Task: estimate the RPBE-D3//r2SCAN+rVV10 result for N2 adsorbed on hydroxylated monoclinic HfO2(001), with 7.6 bridging OH per nm² (coverage 0.95 per nm², intact) (remark: not checked against measurements).
Answer: E_ads (negative for stable adsorption) -0.12 eV

Q: What does r2SCAN+rVV10 give for a surface C atom (bonded to 3 C, and to Si of the adsorbate; 0.2 Å above the adsorbate-free surface's top heavy atom) beside reacted SiMe3(NMe2) (split into C4H12NSi (on C) and CH3 (on C)) on clean diamond C(100)(2×1), symmetric-dimer reconstruction (coverage 0.99 × 10¹⁴ cm⁻²) (remark: other products may be lower)?
A: The shortest C-C bond distance is 1.55 Å, the longest C–C bond length is 1.67 Å and the distance from surface C to the bonded Si atom of the adsorbate is 1.95 Å.

Task: estimate the r2SCAN+rVV10 result for Si(OEt)4 adsorbed on bare In0.5Ga0.5As(110) (undissociated, 0.51 molecules/nm²) (remark: the alloy is an ordered stand-in).
Answer: deformation energy of the surface 0.22 eV, energy cost of distorting the adsorbate from its free geometry to its adsorbed geometry 0.35 eV, E_int between the deformed adsorbate and surface -2.02 eV and nonlocal dispersion component of E_ads -0.68 eV

Q: What does r2SCAN+rVV10 give for the band of the scissor of CH2 bonded to C and Ir (one mode per cell) at the reacting site after the step Ru(EtCp)2 → C14H17Ru* + H* (Ru(EtCp)2 dissociates at a C-H bond of an ethyl's CH3) on (2×2)-O/Ir(111), 0.25 ML in fcc hollow sites (cell area 1.0 nm²) (remark: such values missed their lab check in r2SCAN+rVV10; the product may have lower forms)?
A: The harmonic vibrational frequency is 1418 1/cm.

Q: What does r2SCAN molecular dynamics give for the recoil ejection of AlF from the surface of AlN(0001) with 0.75 ML F (three per four top-layer Al atoms) (COM kick to AlF along the outward normal, E_recoil = 13.59 eV, 3 Al-N bonds to slab, group's Al at depth 1.67 Å from topmost atom, A_cell = 1.00 nm², T = 0 K, one run)?
A: The AlF kinetic energy perpendicular to the surface at 7.2 fs is 12.06 eV, the AlF kinetic energy perpendicular to the surface at 14.85 fs is 8.90 eV, the AlF kinetic energy perpendicular to the surface at 23.82 fs is 5.62 eV, the AlF kinetic energy perpendicular to the surface at 36.22 fs is 2.64 eV, the AlF kinetic energy perpendicular to the surface at 55.01 fs is 1.35 eV and the AlF kinetic energy perpendicular to the surface at 77.46 fs is 1.17 eV.

Q: What does DFT (r2SCAN) give for interstitial H near the interface of nitrided SiO2 on 4H-SiC(11-20) (2.3 Å into the amorphous SiO2 from interface 1, bonded to 1 N at charge +1, bonded to 1 Si at charge -1) (remark: one site in one model; its depth differs with its charge; the same calculation in HSE06 missed its lab check)?
A: The disproportionation energy U_eff for 2 D^q → D^(q+1) + D^(q−1), q = 0 is -2.30 eV.

Q: What does LAK on r2SCAN geometries give for an In atom (bonded to 5 O and 1 H; to 6 O without the defect; 1.91 Å from the defect) at interstitial H (charge -1; as H on metal; nearest metals In at 1.8 Å, In at 1.9 Å, Zn at 2.7 Å, Zn at 3.0 Å and In at 3.2 Å) in amorphous mixed oxide of indium, gallium and zinc in the atomic proportions 2:1:1 (remark: such values missed their lab check, which had only other elements; a learned potential made the glass; usually not the lowest form at this charge)?
A: The ¹¹⁵In NQCC (C_Q) is -143 MHz.

Task: estimate the optB88-vdW//rev-vdW-DF2 result for the reaction Al(CH3CH(CH2)CH3)(acac)* → Al(acac)* + CH3CH(CH2)CH3* on Al/Cu-terminated θ-CuAl2(101) (acac: acetylacetonate) (remark: this method puts whole depositions too far uphill).
Answer: ΔE of reaction with adsorbates at infinite separation 0.84 eV

Task: estimate the PBEsol ΔSCF on HSE06 geometries result for an O atom (bonded to 2 Zn at 1.93 to 2.03 Å, 1 Ga at 1.95 Å and 1 In at 2.04 Å; 2.6 Å from the defect's centre; 3.4 Å into the amorphous InGaZnO4 from the interface) at an O vacancy with added Cl (charge +1; 3.3 Å into the amorphous InGaZnO4 from the interface) in a stack of bilayer of a-SiO2 on top of a-InGaZnO4 (remark: atoms' shifts narrowly missed their lab check; one small model of the interface; includes a wider rearrangement of the stack).
Answer: ΔEB(O 1s) referenced to the average line position inside the a-InGaZnO4 layer without the defect 0.99 eV, initial-state (IS) core-level shift ΔEIS of O 1s, with the mean binding energy inside the defect-free amorphous InGaZnO4 taken as zero 0.93 eV and final-state contribution to the O 1s core-level shift relative to the mean line inside defect-free amorphous InGaZnO4 0.06 eV

Q: What does HSE06 ΔSCF on r2SCAN geometries give for S on N's site next to S on N's site in BN (F-43m) (charge 0, atom: S with 4 B at 1.73 to 1.79 Å, part of the defect) (remark: such values missed their lab check, which had only other elements)?
A: The S 2p core-level binding energy shift relative to substitutional S on the N site in charge state +1 is -0.93 eV.

Q: What does PBE0-D3(BJ)//ωB97X-D3(BJ) give for the gas-phase reaction B(CH3)3 + CH3CH2OH → B(CH3)2(OCH2CH3) + CH4 (remark: the same calculation in ωB97M-V missed its lab check on activation energies)?
A: The enthalpic barrier at 298 K from infinitely separated reactants along the singlet reaction path is 67.7 kJ/mol.

Task: estimate the r2SCAN+rVV10 result for the band of the antisymmetric N-H stretch of hydrogen-bonded NH2 bonded to Ru and Si (one mode per cell) at the reacting site after the step Ru(chd)(CO)3 → Ru(chd)(CO)2* + CO (chd = 1,3-cyclohexadiene) on (0001) face of beta-Si3N4 carrying 6.0 NH2 sites and 6.0 NH sites per nm² (cell area 1.5 nm²) (remark: such values missed their lab check in r2SCAN+rVV10; the product may have lower forms; rough for a hydrogen-bonded group).
Answer: fundamental frequency in the Morse oscillator model 3321 1/cm

Task: estimate the ωB97M-V/SMD//B3LYP-D4 result for the fifth transition state in the aqueous cleavage of the Si-N bond of Si(NH2)F2-N(SiH3)2 (a cluster model of silicon nitride) by H3PO4 with H3O⁺ (3 further explicit waters, etchant at 1 mol/L, its parts already together, associative path; at this point: Si-N breaks).
Answer: Wiberg bond index of the Si–N bond to the leaving group 0.03, IAO-derived charge of the silicon center 1.97 e and IAO partial charge of the leaving nitrogen atom -1.19 e

Q: What does PBEsol on r2SCAN geometries give for an interstitial metal atom, Ta, in a-SiN:H with hydrogen concentration of 20 at.% (charge state +3, EF at midgap, averaged over the lowest-energy site of each cell) (remark: not checked against measurements; the glass is a bond-switching model; the glass settled further in some cells; this method may prefer other sites)?
A: The heat of solution relative to bulk Ta is 4.63 eV and the solution energy with a gas-phase Ta atom as reference is -4.30 eV.

Task: estimate the DFT (r2SCAN) result for an O atom (bonded to 1 Ga and 3 Zn; 3.39 Å from the defect) at an O vacancy with one H 2.8 Å away (charge -1; as H on metal; the missing O was bonded to 3 Ga; the metals nearest to the vacant site are Ga at 1.5 Å, Ga at 1.6 Å, Ga at 2.5 Å, Zn at 3.3 Å and Zn at 3.7 Å) in amorphous ternary oxide containing gallium and zinc in a mole ratio of 1 to 2 (remark: such values missed their lab check; a learned potential made the glass; metals trap two of the electrons, and in HSE06 such forms are almost never as stable as charge +1).
Answer: C_Q(¹⁷O) 3.51 MHz and η (EFG) 0.76

Q: What does r2SCAN on r2SCAN+rVV10 geometries give for an I atom (bonded to Ti, and to Al of the surface; I-Ti 2.88 Å, I-surface Al 2.61 Å) of intact adsorbed TiI4 on bare α-Al2O3(0001) (coverage 0.73 per nm²) (remark: partly dissociated, with a bond stretched by over 18%; at best metastable, as a reacted form is lower)?
A: The ground-state q_Bader(I) is -0.61 e, the Bader charge on core-ionised I, counting the hole's positive charge is 0.04 e and the extra electrons in the adsorbate's Bader volumes with the core hole relative to the ground state (overestimate of charge transfer) is 0.22.

Task: estimate the ωB97X-D3(BJ) result for the transition state of the gas-phase abstraction Al(N(CH3)2)3 + H → Al(CH3NCH2)(N(CH3)2)2 + H2 (doublet path).
Answer: C···H separation in the bond undergoing cleavage 1.26 Å, bond order (Mayer) of the C–H bond undergoing cleavage 0.62, forming H–H bond length 1.07 Å and Mayer bond order of the nascent H–H bond 0.34

Task: estimate the rev-vdW-DF2 result for CH/NiAl(100) (Al-terminated) (remark: this method missed its lab check).
Answer: formation energy referenced to gas-phase CH4 and H2 0.64 eV

Q: What does DFT (r2SCAN) give for the complex formed by a Li atom occupying a Ga lattice site and a Sc atom occupying a Ga lattice site (Li_{Ga}–Sc_{Ga}) in wurtzite GaN (P63mc, No. 186) (total magnetic moment 2 μB for q = 0 and 1 μB for q = -1) (remark: the spin is unsure; from an extrapolated curve; such values missed their lab check)?
A: The lattice relaxation energy in charge state 0, starting from the relaxed structure of charge state -1 is 0.24 eV and the Huang–Rhys factor in charge state 0, starting from the geometry of charge state -1 is 5.5.

Task: estimate the PBE0-D3(BJ)//ωB97X-D3(BJ) result for the reactant complex of the gas-phase oxygen transfer Rh(MeCp) + N2O → RhO(MeCp) + N2 (S = 1) (remark: not checked against measurements).
Answer: relative enthalpy ΔH at 298 K (isolated reactants taken as zero) -83.4 kJ/mol

Task: estimate the r2SCAN molecular dynamics result for the recoil ejection of GaCl from the surface of initially clean GaAs(110) with 1.5 Cl atoms added per nm² (COM kick to GaCl along the outward normal, E_recoil = 5.022 eV, 3 Ga-As bonds to slab, group's Ga at depth 1.79 Å from topmost atom, A_cell = 1.35 nm², T = 0 K, one run).
Answer: ΔPE at 17.08 fs 0.51 eV, ΔPE at 36.2 fs 1.46 eV, ΔPE at 57.67 fs 2.30 eV, ΔPE at 87.1 fs 3.03 eV, ΔPE at 122.82 fs 3.66 eV and ΔPE at 185.34 fs 4.03 eV

Task: estimate the DFT (r2SCAN) result for an O interstitial (O_{i}) in B1 MgO (charge -2, Td symmetry, local vibrational mode: the only one, 3-fold degenerate).
Answer: proportion of the vibrational mode's kinetic energy localised on the oxygen of the defect 0.63, maximum kinetic energy distribution (KED) fraction among the 4 magnesium atoms 1.83 Å from the defect's oxygen 0.04, mode KE fraction on one Mg at 1.83 Å from defect O (2nd highest of 4 values) 0.04, squared amplitude of the normalised mass-weighted eigenvector on a Mg atom 1.83 Å from the defect O, 3rd largest of 4 such values 0.04, 4th highest kinetic energy distribution (KED) fraction among the 4 magnesium atoms 1.83 Å from the defect's oxygen 0.04 and fraction of the mode's kinetic energy on a nearby O atom (largest contribution among 3 such atoms) 0.04

Q: What does DFT-PBEsol give for CrSi2 (P6222) (C40 structure, in shear on (11-21) along [1-100], other stresses relaxed) (remark: the same calculation in r2SCAN missed its lab check)?
A: The ideal shear strength (ISS) taken as the first peak in true stress is 24.4 GPa.

Q: What does PW6B95-D3(BJ)//ωB97X-D3(BJ) give for the gas-phase reaction SiH(CH3)2(NH2) + NH3 → SiH(CH3)(NH2)2 + CH4?
A: The ΔH of reaction at 298 K is -67.4 kJ/mol.